Q: What does LC-ωPBE-D3(BJ)/SMD//B3LYP-D4 give for the aqueous cleavage of the Ge-Si bond of GeH(SiH3)2-SiH3 (a cluster model of SiGe) by F⁻ with NH4⁺ (3 further explicit waters, etchant at 1 mol/L, its parts already together, direct path with no adduct) (remark: this method missed its lab check)?
A: The reactant-complex free energy at 25 °C, referenced to the free reactants is 24.4 kJ/mol, the Gibbs energy of the first transition state relative to the separated reactants (Ge-F forms, Ge-O forms and Ge-Si breaks, 25 °C) is 191.8 kJ/mol, the G(intermediate) − G(separated reactants) at 25 °C (bond broken, new group on the center) is 190.7 kJ/mol, the Gibbs energy ΔG of transition state 2 (transfer of hydrogen) relative to the infinitely separated reactants at 25 °C is 185.7 kJ/mol and the Gibbs free energy of the product complex relative to the separated reactants at 25 °C is 61.6 kJ/mol.

Task: estimate the r2SCAN+rVV10//rev-vdW-DF2 result for the reaction NiCpN* → NiN* + (Cp)* on Al-terminated Ni2Al3(10-11) (remark: this method puts whole depositions too far uphill).
Answer: ΔE_r (each adsorbed species calculated separately) 0.88 eV

Task: estimate the r2SCAN+rVV10 result for the etch step (*Si)SiF3 + Cl(g) → *Si• + SiClF3(g) (Cl• breaking the last Si-Si back bond; once the site has reacted with 2 F2) on Si(111) with a full layer of F, one on each top Si atom (1.15 nm² surface cell) (remark: an adsorbed atom starts beneath the surface; without the halogen atom's spin-orbit coupling).
Answer: ΔZPE of the transition state relative to the separated reactants -0.01 eV, zero-point correction to the adsorption energy before reaction 0 eV and reaction ZPE change, ΔZPE_rxn (separated products minus separated reactants) 0.02 eV

Q: What does r2SCAN on HSE06 geometries give for a complex of Nb replacing Hf and an O vacancy (Nb(Hf)–V(O)) in monoclinic HfO2 (space group #14) (charge -2, spin 1/2, on the O site with 4 Hf at a mean 2.20 Å, about C1 symmetry, nucleus: Hf with 6 O at 2.10 to 2.22 Å, 3.09 Å from the atom with the most spin)?
A: The net spin within the atom's Voronoi cell is 0.018 electrons.

Q: What does RPBE//rev-vdW-DF2 give for OH adsorbed on Si-terminated CoSi2(111) precovered with 5.4 SiCl per nm² (1.12 nm² cell) (remark: the same calculation in rev-vdW-DF2 missed its lab check on clean surfaces)?
A: The shift in adsorption energy vs. the clean surface (positive if weaker) is 0.01 eV.

Q: What does r2SCAN with a full core hole give for an O atom (neighbours In at 2.06 Å (which has 6 O), In at 2.06 Å (7 O), In at 2.08 Å (6 O)) in amorphous In-Ga-O with In:Ga = 2:1 (quenched sample no. 7, free of defects, convolved with a 1 eV broadening function, energies calibrated on the observed peak of ZnO) (remark: not checked against measurements; a learned potential made the glass)?
A: The maximum cross-section σ_max of the 1st of 4 O K-edge absorption peaks is 0.97 Mb, the X-ray absorption cross-section σ at the 2nd of 4 O K-edge peaks is 0.68 Mb, the absolute height of the 3rd of 4 oxygen K-edge absorption peaks is 0.71 Mb and the oxygen K-edge X-ray absorption cross section at peak 4 of 4 is 0.35 Mb.

Task: estimate the LC-ωPBE-D3(BJ)/SMD//B3LYP-D4 result for the aqueous cleavage of the Si-H bond of Si(SiH3)2(OH)-H (a cluster model of silicon) by NH2O⁻ (3 further explicit waters, etchant at 1 mol/L, associative path) (remark: this method missed its lab check).
Answer: reactant-complex free energy at 25 °C, referenced to the free reactants -15.4 kJ/mol, Gibbs free energy difference ΔG at 25 °C of transition state 1 (Si-O formation accompanied by H transfer) with respect to the sum of the isolated reactants 14.7 kJ/mol, relative Gibbs energy of the intermediate adduct (25 °C, separated reactants taken as zero) -8.0 kJ/mol, free energy of the second transition state (Si–H bond breaking with 2 hydrogen transfers) with respect to the isolated reactants at 25 °C 40.8 kJ/mol and Gibbs free energy of the product complex relative to the separated reactants at 25 °C -80.7 kJ/mol

Task: estimate the RPBE//rev-vdW-DF2 result for adsorbed SiH4 on tetragonal MoSi2(112) (Si termination, 5.6 I/nm² preadsorbed) (surface cell area 1.24 nm²) (remark: the same calculation in rev-vdW-DF2 missed its lab check on clean surfaces; the surface itself rearranges; the search may have missed a lower arrangement of the layer).
Answer: E_ad (negative = bound) 0.25 eV and shift in adsorption energy vs. the clean surface (positive if weaker) 0.14 eV

Task: estimate the ωB97M-V//ωB97X-D3(BJ) result for gaseous NbO (name: niobium monoxide).
Answer: AEA 1.16 eV

Task: estimate the DD-r2SCAN result for Fe replacing La (Fe(La)) in hexagonal La2O3 (space group #164) (M_tot = 4 μ_B at q = -1, M_tot = 3 μ_B at q = -2) (remark: it has rearranged away from the named sites).
Answer: transition level ε(-/2-) measured from the VBM 5.05 eV and transition level ε(-/2-) measured down from the CBM 0.98 eV

Task: estimate the RPBE on rescaled rev-vdW-DF2 geometries result for upward diffusion of subsurface boron at the Si/Ti-terminated (0001) facet of Ti5Si3 (2.1 B atoms/nm², from the lowest-energy site at a depth of 2.15–4.3 Å to the lowest-energy site within 2.15 Å below the surface) (remark: not checked against measurements).
Answer: overall electronic energy barrier (w/o ZPVE) 3.09 eV

Q: What does HSE06 on r2SCAN geometries give for an O atom (bonded to 3 Ga; 3.61 Å from the defect) at an O vacancy holding one H (charge -1; as H on metal; the missing O was bonded to 3 Ga; nearest metals Ga at 1.6 Å, Ga at 1.9 Å, Ga at 2.1 Å, Ga at 3.2 Å and Ga at 3.4 Å) in amorphous Ga2O3 (remark: such values missed their lab check; a learned potential made the glass; metals trap two of the electrons)?
A: The ¹⁷O quadrupole coupling C_Q (eQV_zz/h) is 4.73 MHz.

Task: estimate the DD-PBE0 on r2SCAN geometries result for an excess Ir atom in non-crystalline ZrO2 (defect charge +3, E_F at mid-gap, mean over cells (lowest-energy site in each)) (remark: not checked against measurements; a learned potential made the glass).
Answer: incorporation energy relative to an isolated Ir atom -4.74 eV

Q: What does r2SCAN+rVV10//rev-vdW-DF2 give for the reaction Si2H6* → SiH3SiH2* + H* on Si-terminated NiSi2(111) precovered with 9.5 Cl per nm² (1.15 nm² cell) (remark: the same calculation in rev-vdW-DF2 missed its lab check on clean surfaces' barriers; the surface itself rearranges; the layer rearranges into a higher form than its reference, and a lower one may exist; it binds differently on the clean surface)?
A: The change in transition-state energy from the clean surface, with both energies relative to the gas is 1.16 eV.

Q: What does RPBE on rescaled r2SCAN geometries give for an unsupported Ø 0.63 nm nanowire with [001] axial orientation, made of Pt2Si (space group #139) (wire stoichiometry Pt8Si4, 12 atoms in the 1D unit cell)?
A: The g(E_F), electronic density of states per atom at the Fermi level is 0.754 states/(eV atom).

Q: What does r2SCAN+rVV10 give for the removal of one surface atom as Ag(g) on F/Ag(111) with 6.9 F atoms nm⁻² adsorbed on the originally clean surface (0.86 nm² surface cell) (remark: not checked against measurements; an upper bound)?
A: The lowest-energy removal cost among the sites examined, any ligands taken off the surface is 3.44 eV.

Q: What does DFT (PBEsol) give for vacancy-compensated N-doped Hf0.5Zr0.5O2 in the antipolar Pbca phase (anion sites 3.12% N, O sites 1.56% vacant) (epitaxially strained to the (111) plane of the polar phase at -2% biaxial strain, in its own lowest-energy orientation, single Hf16Zr16O61N2 SQS) (remark: not checked against measurements)?
A: The smallest of the three pseudocubic lattice parameters is 4.996 Å, the length of the middle pseudocubic axis is 5.041 Å and the length of the longest pseudocubic cell edge is 5.192 Å.

Q: What does DFT (PBEsol) give for randomly placed Ge atoms on Rh sites in Rh (space group Fm-3m) (5.8 per 100 lattice sites)?
A: The g(E_F), electronic density of states per atom at the Fermi level is 1.2 states/(eV atom).

Q: What does LDA on r2SCAN+rVV10 geometries give for a freestanding (010)-oriented Hf0.5Zr0.5O2 thin film 6 cation layers thick, cut from the ferroelectric orthorhombic Pca2_1 phase (P_s along c, interleaved Hf and Zr atomic layers, double-sided H2O adsorption, 1 per side per 27 Å² cell) (remark: the same calculation in r2SCAN+rVV10 missed its lab check; the bare film is only metastable)?
A: The integral adsorption energy per H2O, starting from the uncovered film (negative for exothermic uptake) is -2.227 eV.

Q: What does r2SCAN+rVV10//rev-vdW-DF2 give for solid Ta(C15H28N3)2(C3H9NSi)(NMe2) (C15H28N3 has SMILES CN(C)C(=NC1CCCCC1)[N-]C1CCCCC1, C3H9NSi has SMILES C[Si](C)(C)[N-2]) (molecular crystal, space group P21/c, 4 formula units per primitive cell) (remark: the same calculation in rev-vdW-DF2 missed its lab check on differences between like compounds)?
A: The static sublimation energy without vibrational contributions is 197.2 kJ/mol and the estimated sublimation enthalpy ΔH_sub at 298 K (static ΔE_sub − 2RT) is 192.2 kJ/mol.

Task: estimate the LAK on r2SCAN geometries result for an O atom (bonded to 2 Ga and 1 Zn; 2.79 Å from the defect) at an O vacancy holding one H (charge +1; as H on metal; the missing O was bonded to 2 Ga and 1 Zn; nearest metals Ga at 1.9 Å, Zn at 2.0 Å, Ga at 2.5 Å, Ga at 2.5 Å and Zn at 3.5 Å) in amorphous Ga-Zn-O with Ga:Zn = 2:1 (remark: such values missed their lab check; a learned potential made the glass; includes a lasting rearrangement of the glass).
Answer: ¹⁷O quadrupole coupling C_Q (eQV_zz/h) 5.65 MHz

Task: estimate the LAK on r2SCAN geometries result for an In atom (bonded to 5 O at 2.06 to 2.31 Å) in amorphous In-Zn-O with In:Zn = 1:2 (quenched, defect-free, sample ID 5) (remark: such values missed their lab check, which had only other elements; a learned potential made the glass; the sign means little, as η is near 1).
Answer: quadrupole coupling constant C_Q of ¹¹⁵In 228 MHz

Task: estimate the r2SCAN with half a core hole result for an O atom (of a hydroxyl; neighbours Zn at 2.01 Å (which has 4 O), Zn at 2.01 Å (5 O), Zn at 2.04 Å (4 O); H at 0.971 Å; 0.97 Å from the defect) at interstitial H (charge +1; as a hydroxyl; nearest metals Zn at 2.2 Å, Zn at 2.3 Å, Zn at 2.5 Å, Zn at 2.7 Å and Zn at 2.7 Å) in amorphous In-Zn-O with In:Zn = 1:3 (broadened by 1 eV, energy scale aligned to the experimental peak of ZnO) (remark: such values missed their lab check; a learned potential made the glass).
Answer: O K-edge absorption onset at a cross section of 0.25 Mb 533.98 eV, center of gravity of the O K-edge absorption from 528 to 548 eV 540.33 eV, X-ray absorption peak energy E_p (O K edge, 1st of 4 peaks) 536.2 eV, energy position of oxygen K-edge XANES peak 2 of 4 538.3 eV, O K-edge photoabsorption peak location (no. 3 of 4) 540.6 eV and O K-edge NEXAFS peak position (4th of 4) 545.3 eV

Q: What does hybrid DFT (HSE06) give for a complex of C replacing Si and Hf replacing Si (C(Si)–Hf(Si)) in beta-Si3N4 (charge +1, spin 1/2, about C1 symmetry, nucleus: Si with 4 N at 1.73 to 1.74 Å, 1.73 Å from the atom with the most spin) (remark: the isotropic part lacks core polarization)?
A: The smallest-magnitude principal value of the ²⁹Si hyperfine tensor is 28.3 MHz, the ²⁹Si principal hyperfine coupling constant (intermediate in magnitude) is 29.5 MHz and the ²⁹Si HF tensor principal value A_ii (largest in magnitude) is 30.9 MHz.

Task: estimate the DFT (r2SCAN) result for Ar trapped at a vacancy in Pt (space group Fm-3m) (Ar next to 12 Pt) (remark: run without spin, though r2SCAN would give the crystal moments; rough, from a coarse k-mesh).
Answer: Ω_rel 6.7 Å3

Q: What does r2SCAN-D4/SMD//B3LYP-D4 with 12 explicit outer waters give for the aqueous equilibrium [Hg(C3H4N2)(H2O)5]²⁺ + C3H4N2 ⇌ [Hg(C3H4N2)2(H2O)3]²⁺ + 2 H2O (ligand, in any protonation state: imidazole) (remark: the same calculation in ωB97M-V/SMD missed its lab check; the method's mean absolute error on like measurements is 2.9 log units)?
A: The base-10 logarithm of the binding constant K at 25 °C is 9.0.

Task: estimate the hybrid DFT (HSE06) result for a Si dangling bond (backed by three O) with As in place of the Si near the interface of SiO2 on Si0.75Ge0.25(001) strained to Si (3.6 Å into the amorphous SiO2 from interface 2) (remark: one site in one model; shallow levels aren't counted).
Answer: q (E_VBM ≤ E_F ≤ E_CBM, Si0.75Ge0.25) 0.00 e

Task: estimate the HSE06+D3(BJ)//r2SCAN+rVV10 result for Rh_4 on clean α-MoO3(010) (most stable configuration found, no reaction with the surface) (remark: the same calculation in r2SCAN+rVV10 missed its lab check; an atom lies within the surface; includes a change of depth between the clusters).
Answer: energy to split into supported clusters of 2 and 2 atoms 1.12 eV

Task: estimate the rev-vdW-DF2 result for Al(hfac)I2 adsorbed on Al/Cu-terminated θ-CuAl2(101) (hfac: hexafluoroacetylacetonate) (remark: this method missed its lab check on binding energies; some starts fell apart, so it may be short-lived).
Answer: adsorption Gibbs free energy ΔG_ads(T, p) at T = 200 °C and p = 10 Pa, harmonic approximation -0.42 eV, adsorption Gibbs free energy ΔG_ads(T, p) at T = 300 °C and p = 10 Pa, harmonic approximation -0.11 eV and adsorption Gibbs free energy ΔG_ads(T, p) at T = 400 °C and p = 10 Pa, harmonic approximation 0.19 eV

Task: estimate the r2SCAN+rVV10 result for cadmium-doped wurtzite ZnO (8.33% of cation sites) ((0001) thin film, in-plane biaxial strain -1%, one Zn44Cd4O48 quasirandom supercell, homogeneous ferroelectric switching along the path through the planar h-BN-like configuration) (remark: this method missed its lab check; real films switch at far lower fields).
Answer: forward intrinsic coercive field (maximum-slope estimate from the switching path) 44.8 MV/cm and E_c,int from the path's maximum slope, backward direction 43.8 MV/cm

Q: What does hybrid DFT (HSE06) give for O on P's site next to S on P's site in zinc-blende InP (space group F-43m) (charge +1, spin 1/2, about Cs symmetry, nucleus: In with 4 P at 2.55 to 2.58 Å, 4.39 Å from the atom with the most spin, mean of 2 alike) (remark: this charge is never the stable one)?
A: The net spin within the atom's Voronoi cell is 0.012 electrons, the l = 0 projected spin population in the atom's PAW sphere is 0.004 electrons, the net p-electron spin within the atom's projector augmented-wave sphere is 0.006 electrons and the d-projected spin magnetization within the atom's PAW sphere is 0.002 electrons.

Task: estimate the DFT (r2SCAN) result for a Ga atom (bonded to 4 O; 3.57 Å from the defect) at an O vacancy (charge 0; the missing O was bonded to 4 Zn; nearest metals Zn at 1.5 Å, Zn at 1.7 Å, Zn at 2.4 Å, Zn at 2.9 Å and Zn at 3.0 Å) in amorphous Ga-Zn-O with Ga:Zn = 1:5 (remark: not checked against measurements; a learned potential made the glass; includes a lasting rearrangement of the glass; with the core hole its sign may differ).
Answer: Ga 1s binding energy shift in the initial-state approximation, relative to the Ga mean in the pristine film 0.28 eV and initial-state Ga 1s core-level shift (CLS) from the same atom's binding energy in the pristine structure 0.18 eV